Calculated properties

According to r2SCAN+D3(BJ), a sheet of HfV2SnS8 in Pm (1 layer) has a DOS within ~0.2 eV of E$_F$ of 0.310 states/eV per atom, a spin polarization near the Fermi level of 90.83 % and a highest spin magnetic moment among all atomic sites of 1.216 μ_B.
According to r2SCAN meta-GGA, a substitutional Zn impurity at the Ni site ($\mathrm{Zn_{Ni}}$) in HfNiSi$_2$ in P4/nmm (substituted fraction x = 1/8) has an energy of substitution of 0.96 eV.